Computed values

WSeTe, sheet, +1.5% biaxial strain in its plane by hybrid DFT (HSE06) => calculated electronic band gap 1.59 eV
GeN4Si2 in P1 by GFN1-xTB (tight binding) => calculated electronic band gap 3.79 eV
ZnPb3 in P63/mmc by DFT (PBEsol) => calculated electronic band gap 0.00 eV
InN2Sc in R-3m by DFT (r2SCAN) => calculated electronic band gap 2.26 eV
CoPdSn4 in P4/mmm by DFT (PBE) => calculated electronic band gap 0.00 eV
PtHg2 in P4/mmm, -3% uniaxial strain along [110] by vdW-DF2 => calculated electronic band gap 0.00 eV
Cu2ZnGeTe4 in I-42m, +1% biaxial strain in the (001) plane by hybrid DFT (HSE06) => calculated electronic band gap 0.32 eV
LiAlO2 in P63/mmc, on the lattice of LiGaO2 by DFT (PBE) => calculated electronic band gap 3.38 eV
SnO2, sheet, +2% uniaxial strain in its plane, at right angles to a shortest lattice vector, other dimensions held by hybrid DFT (HSE06) => calculated electronic band gap 4.26 eV
NiPd in Pmmn by DFT (PBEsol) => calculated electronic band gap 0.00 eV
lithium niobate-type zinc metagermanate, +2% (10-10) biaxial strain by HSE06@PBE => calculated electronic band gap 2.67 eV
rock-salt sodium fluoride in Fm-3m by GW (G0W0@PBE) => calculated electronic band gap 10.57 eV [lab value: band gap = 11.5 eV (approximate value)]